GeSi$_{2}$N$_{4}$ in Imma, (001) plane strained biaxially by +1.6% by PBE+D3 => computed lowest direct band-gap energy E$_{dir}$ 1.690 eV